{"compound": "hydroxylated (101) face of α-cristobalite SiO2 with 4.9 OH nm⁻² present as single silanols", "system": "band of the bend of OH bonded to Hf and Si (mixed with the Si-O stretch of OH bonded to Si; bend of OH bonded to Si; the higher in wavenumber of 2 such; 2 modes per cell) at the reacting site before the step Hf-O-H* + TiCl4 → Hf-O-TiCl3* + HCl (earlier: HfCl4 binds at O-H and loses Cl as HCl, then H2O replaces the grafted group's Cl with OH, releasing HCl (three times)), slab model with a cell area of 1.6 nm²", "method": "r2SCAN+rVV10", "remark": "not checked against measurements", "infrared intensity (per cell, field normal to the surface) [km/mol]": 25}